crystal, system, method, remark, isotropic hyperfine coupling constant of ¹⁷⁷Hf [MHz], axial part (A∥ − A_iso)/2 of the ¹⁷⁷Hf hyperfine tensor [MHz]
baddeleyite-type hafnia, "Al-S pair (Al_Hf–S_O), charge 0, spin 1/2, on the O site with 3 Hf at a mean 2.08 Å, about C1 symmetry, nucleus: Hf with 7 O at 2.08 to 2.24 Å and 1 S at 3.02 Å, 3.02 Å from the atom with the most spin", PBEsol on HSE06 geometries, this charge is never the stable one; the isotropic part lacks core polarization, -9.40, 0.23